DFT results

α-quartz SiO2 in P3221, interstitial Ag, net spin 1 μB at charge +2 and 0 μB at charge +1 by DFT-r2SCAN (remark: one charge would lose its carrier to a band; such energies were too low in their lab check) => vertical emission energy if radiative (electron capture at charge +2) 6.04 eV, vertical photoionization energy (hole release from charge +2) 0.57 eV
lanthanum- and molybdenum-doped TiO₂ anatase (2 La and 1 Mo in place of titanium in 8 formula units), most stable configuration found, fully relaxed cell, P1 symmetry, ideal anatase axes with a ≤ b by DFT-PBEsol (remark: not checked against measurements; the anatase cell is probably only metastable; the anatase cell is partly reconstructed) => lattice constant a 3.789 Å, lattice constant b 3.903 Å, lattice constant c 10.842 Å, volume per formula unit 39.36 Å³, largest deviation of a cell angle from 90° 10.2 degrees
a-C:H with 36 at.% H (modeled as C₉₆H₅₄), reaction C=C + H2O → C(OH)-CH of one molecule with one C=C bond, at one 1.33 Å bond picked as typical, with the attacked C bonded to 3 C, and the double bond's other C to 3 C at angles of 108° and 125° to the bond by PBE0-D3(BJ) on r²SCAN+rVV10 geometries (remark: the glass is a bond-switching model; the highest of 2 saddles) => calculated gap of the cell at Γ (at the transition state) 3.13 eV
O vacancy holding two H in amorphous In-Ga-Zn oxide (In:Ga:Zn = 2:3:1) by DFT-r2SCAN (remark: a learned potential made the glass; not checked against measurements) => standard deviation over sites of the reaction energy per H of filling the vacancy from H2 gas (charge 0 when empty and 0 when filled, Fermi level at the conduction band minimum) 0.17 eV, standard deviation over sites of the reaction energy per H of filling the vacancy from H2 gas (charge +2 when empty and 0 when filled, Fermi level at the conduction band minimum) 0.40 eV
a shorted capacitor of polar (Pca21) Hf0.5Zr0.5O2 (111) between Ir(111) electrodes, 4 cation planes thick, ordered alloy, fcc Ir strained to fit the film, abrupt single-domain model, polarization counted from cubic fluorite, at the interface that the polarization points away from by r²SCAN+rVV10 (remark: not checked against measurements) => distance from the film's outermost cations to the electrode's first plane 2.95 Å, buckling of the electrode's first plane 0.16 Å, Bader charge of the nearer half of the electrode 0.75 e/nm², mean Bader charge of the film's outermost O -1.21 e, greatest height of the film's O beyond its outermost cations 1.02 Å
amorphous InGaZnO_x (In/Ga/Zn molar ratio 4/2/3), O atom (neighbours Zn at 1.98 Å (which has 4 O), Zn at 2.00 Å (4 O), In at 2.13 Å (6 O), Zn at 2.16 Å (5 O)), defect-free, melt-quenched sample 4, broadened by 1 eV, energy scale aligned to the experimental peak of ZnO by LAK with a full core hole on r²SCAN geometries (remark: such values missed their lab check; a learned potential made the glass) => onset of the O K-edge absorption (where the cross-section reaches 0.25 Mb) 531.15 eV, centroid of the O K-edge absorption (over 528 to 548 eV) 538.52 eV, peak energy of the O K-edge absorption (1st of 3 peaks) 534.2 eV, peak energy of the O K-edge absorption (2nd of 3 peaks) 538.8 eV, peak energy of the O K-edge absorption (3rd of 3 peaks) 542.0 eV
one Bi atom on a free-standing pristine PtS₂ monolayer with the octahedral 1T structure by rev-vdW-DF2 on r²SCAN+rVV10 geometries (remark: the same calculation in r2SCAN+rVV10 missed its lab check; may not be converged) => binding energy (at its deepest site, against the free atom, positive if bound) 0.97 eV, energy relative to the free atom (at the transition state for passing through) 1.67 eV
surface decomposition of CH₃CCH* to CH₂CCH* + H* on the Si termination of TaSi₂(101̄2) by harmonic transition-state theory on optB88-vdW//rev-vdW-DF2 (remark: the same calculation in rev-vdW-DF2 missed its lab check on barriers) => log10 of the forward rate constant in s⁻¹ (200 °C) 6.1, log10 of the forward rate constant in s⁻¹ (300 °C) 7.2, log10 of the forward rate constant in s⁻¹ (400 °C) 8.0, log10 of the reaction probability per collision from the gas (300 °C) 0.0
hcp rhenium in #194, r2SCAN lattice parameters and atomic positions by LAK (remark: the lattice has imaginary phonons at 295 K in one or more functionals) => product ρλ of resistivity and mean free path (constant mean free path, along a) 7.95 ×10⁻¹⁶ Ω m², product ρλ of resistivity and mean free path (constant mean free path, along c) 4.65 ×10⁻¹⁶ Ω m², product ρλ of resistivity and mean free path (constant mean free path, from the conductivity's mean over directions) 6.43 ×10⁻¹⁶ Ω m²
M-phase (P21/c) Hf₀.₅Zr₀.₅O₂ (1̄01) film with 8 layers of metal ions and vacuum on both sides, alternate-plane Hf/Zr ordering, 1×2 lateral supercell, bare surfaces by one-shot HSE06 on r²SCAN+rVV10 orbitals and geometries (remark: not checked against measurements; the k-mesh can miss a band edge) => electron affinity (from the bulk band edge, mean of both faces) 1.98 eV
O vacancy decorated with 2 F atoms near the amorphous Al₂O₃/amorphous InGaZnO₄ interface, a-InGaZnO₄ side of interface 1, d = 0.2 Å by DFT-HSE06 (remark: one site in one model; this method missed its lab check) => isotropic O-17 hyperfine coupling of the atom with the most spin (charge state +1) -53.2 MHz
IGZO in #160, point defect Li_In, ordered host, defect charge -2, defect density 1E20/cm³, carrier scattering of phonons omitted, direction-averaged by PBEsol (partly with r²SCAN force constants) + T-matrix and Boltzmann transport (remark: the same calculation in r2SCAN missed its lab check on dopants that give free carriers; the defect's scattering is probably a little low; the real, disordered material conducts heat much less well; probably a little high, from the phonon mesh; rough, as an atom is too loosely held to be harmonic) => reduction of the lattice thermal conductivity at 300 K 21 %, added thermal resistivity at 300 K 11 m K/kW
bare (010) surface of NiSi (space group Pnma, b < a and b < c), C atom (bonded to 2 C and F; one of 2 alike) of intact adsorbed hexafluorobutadiene, θ = 0.89 nm⁻² by r²SCAN on r²SCAN+rVV10 geometries (remark: the thin slab distorts; the surface is metastable, as it has a lower form; at best metastable, as a reacted form is lower) => Bader charge of C (ground state) 0.72 e, Bader charge of C (with the core hole, counting its charge) -0.49 e, adsorbate's gain of Bader electrons with the core hole (which overstates the charge transfer) 0.64
boron nitride in #216, (Hᵢ–C_B) defect complex, charge state 0 by DFT-r2SCAN => Bader charge of N (mean over 3 atoms 1.7 Å from the defect's centre) -1.84 e, Bader charge of N (one atom 1.8 Å from the defect's centre) -2.14 e, Bader charge of B (mean over 7 atoms 2.5 Å from the defect's centre) 2.20 e, Bader charge of B (mean over 3 atoms 2.8 Å from the defect's centre) 2.20 e, Bader charge of N (one atom 3.9 Å from the defect's centre) -2.20 e
a single Co adatom on Ru(0001), with a full layer of H in fcc hollows by RPBE (remark: the same calculation in r2SCAN+rVV10 missed its lab check on barriers) => hopping diffusion barrier in the easiest direction 0.348 eV
clean copper (111) surface, octylphosphonic acid adsorbed, slab cell with a surface area of 1.48 nm² by r²SCAN+rVV10 (remark: crowded by its periodic images) => change in the cell's dipole moment on adsorption (positive if its positive end points outward) 0.63 e Å, change in work function on adsorption -0.77 eV, zero-point correction to the adsorption energy -0.03 eV, harmonic entropy of adsorption (250 °C, 1 bar) -232 J/(mol K)
rhodium monosilicide in #62 by DFT-r2SCAN => mean Bader charge of Rh -0.83 e, mean Bader charge of Si 0.83 e
the reaction Mo(HF)NF4* → MoNF4* + HF* on Mo/N-terminated β-Mo2N(001) by harmonic transition-state theory on rev-vdW-DF2 (remark: this method missed its lab check on barriers) => log10 of the forward rate constant in s⁻¹ (200 °C) 10.6, log10 of the forward rate constant in s⁻¹ (300 °C) 11.1, log10 of the forward rate constant in s⁻¹ (400 °C) 11.4, log10 of the backward rate constant in s⁻¹ (300 °C, per site at unit coverages) -1.1
hydroxylated monoclinic HfO2(-111), with 2.3 terminal OH and 2.3 bridging OH per nm², C atom (in C6H16HfN2; bonded to 2 H, N and C; C-N 1.49 Å, C-C 1.53 Å) of the adsorbed product of the step O-H* + O-Hf(NEtMe)3* → (O)2Hf(NEtMe)2* + HNEtMe (earlier: Hf(NEtMe)4 binds at O-H and loses NEtMe as HNEtMe), coverage 0.76 per nm² by PBEsol ΔSCF on r²SCAN+rVV10 geometries (remark: its lab check passed, but had no case like this; the product may have lower forms) => core-level C 1s binding energy (from the vacuum level of the adsorbate-free surface, calibrated to one measured line) 289.89 eV
OH⁺ + HOCO + 2e⁻ fragmentation channel of gas-phase CO(OH)₂ under electron impact, parent molecule: carbonic acid by B2GP-PLYP-D3(BJ)//ωB97X-D3(BJ) (remark: this method's mean absolute error is over its lab check's limit) => thermochemical threshold energy at 0 K 17.63 eV
Cl replacing Ru at the coincidence heterointerface of RuAl(110) and the N-terminated (111) face of TiN, substituting on the most open Ru site, one solute atom per 1.64 nm², matched at 13:21 surface cells, rotated by 11.3°, TiN strained by 1.7% and -1.2% by DFT-r2SCAN (remark: not checked against measurements; an idealized interface, with no sites tried inside the TiN) => segregation energy from a substitutional site in bulk RuAl (negative if bound) -0.18 eV
gaseous InF3(NCMe), name: (acetonitrile)trifluoroindium by ωB97M-V//ωB97X-D3(BJ) (remark: not checked against measurements) => adiabatic ionization energy 11.31 eV, vertical electron affinity 0.02 eV, adiabatic electron affinity (the anion is in loosely held pieces) 1.96 eV, anion vertical detachment energy (the anion is in loosely held pieces) 4.23 eV
B2 RuAl in Pm-3m, Ti on Al's site by RPBE (remark: not checked against measurements) => relaxation volume 2.3 Å³, slope of the formation energy with tensile biaxial strain in the (001) plane -29 meV/%, slope of the formation energy with tensile strain under uniaxial stress along [100] -10 meV/%
H-covered Al(110) at a coverage of 8.9 H atoms/nm², starting from the clean surface, A = 0.90 nm² per surface cell by r²SCAN+rVV10 (remark: a rebuilt layer, which a real surface needn't reach) => mean Bader charge before the modification (lifted surface Al bonded to 5 H of the added atoms) -0.07 e, mean Bader charge after the modification (lifted surface Al bonded to 5 H of the added atoms) 2.27 e, mean length of the intact back bonds to Al before the modification (lifted surface Al bonded to 5 H of the added atoms) 2.821 Å, mean length of the intact back bonds to Al after the modification (lifted surface Al bonded to 5 H of the added atoms) 2.981 Å
model native oxide of W: a-WO₃, 4.1 OH nm⁻², reaction MoOCl4 → MoOCl3* + Cl*, slab cell with a surface area of 1.46 nm² by ωB97M-V//r²SCAN+rVV10 (remark: r2SCAN+rVV10 missed its lab check on barriers; one patch of a glass that a learned potential made) => activation barrier (from the adsorbed state) 0.83 eV, transition-state energy (relative to the separated reactants) -0.21 eV
tetragonal P42/nmc HfO₂ with Gd and Ta substituting 6.25% and 6.25% of the cations, respectively, no applied stress, one SQS realization with cell contents Hf₂₈Gd₂Ta₂O₆₄ by HSE06 on r²SCAN+rVV10 geometries (remark: not checked against measurements; the tetragonal cell is distorted, and is tetragonal only on average; 4f levels left out) => highest filled level relative to the polar Pca21 phase's (aligned at the anions) -0.10 eV, lowest empty level relative to the polar Pca21 phase's (aligned at the anions) 0.02 eV
SiIN(CH3)2 adsorbed on Si-terminated tetragonal MoSi2(112) by RPBE//rev-vdW-DF2 (remark: the same calculation in rev-vdW-DF2 missed its lab check; some starts fell apart, so it may be short-lived) => formation energy (against CH4(g), NH3(g), SiH4(g), HI(g) and H2(g)) 1.13 eV
brookite TiO2 with 1 Hf for Ti in 16 formula units, stress-free by DFT-PBEsol (remark: the same calculation in r2SCAN+rVV10 missed its lab check; these methods wrongly put other TiO2 phases below rutile; the brookite cell's phonons weren't tested) => energy relative to the rutile phase -42.9 meV per formula unit
diamond-cubic Ge in Fd-3m, Al on Ge's site, charge -1, no free-carrier scattering, 1e20 defects/cm³ by r²SCAN + T-matrix and Boltzmann transport (remark: this method missed its lab check on dopants that give free carriers) => reduction of the lattice thermal conductivity at 300 K 15 %, added thermal resistivity at 300 K 3.0 m K/kW
diamond cubic Si in Fd-3m, interstitial Co, charge +1, spin 1, about Td symmetry, nucleus: Co with 10 Si at 2.42 to 2.74 Å, part of the defect and with the most spin by DFT-HSE06 (remark: transition-metal guests' couplings missed their lab check; the orbital term is left out, and may be large) => isotropic ⁵⁹Co hyperfine coupling a -123 MHz, axial ⁵⁹Co hyperfine coupling b (A∥ = a + 2b) 0.00 MHz
Ta(NH₃)Cl₃* → Ta(NH₃)Cl₂* + Cl* on the N-terminated ε-TaN(101̄1) surface by optB88-vdW//rev-vdW-DF2 (remark: the same calculation in rev-vdW-DF2 missed its lab check) => activation barrier from the adsorbed reactant 0.22 eV
adsorbate-free Rh(111), Cl atom (bonded to 3 Rh of the surface) of the adsorbed product of the step MoCl5 → MoCl4* + Cl*, θ = 1.01 nm⁻² by PBEsol ΔSCF on r²SCAN+rVV10 geometries (remark: its lab check passed, but had no case like this; the product may have lower forms) => core-level Cl 2p3/2 binding energy (from the Fermi level, calibrated to one measured line) 198.65 eV